Calculated properties

[HSE06 ΔSCF on r2SCAN geometries] amorphous-phase InGaZnO4, Ga atom (with a share of the trapped electrons; neighbours O at 1.94, 2.00, 2.01 and 2.25 Å; nearest metal Ga at 3.10 Å; 1.8 Å from the defect) at an O vacancy (charge 0; the missing O was bonded to 1 In, 1 Ga and 1 Zn; nearest metals Ga at 1.8 Å, In at 2.1 Å, Zn at 2.4 Å, Ga at 2.8 Å and Ga at 3.2 Å) (remark: not checked against measurements; a learned potential made the glass; it may ionize in a larger cell): Ga 2p BE shift vs. mean Ga BE of the defect-free film = -0.55 eV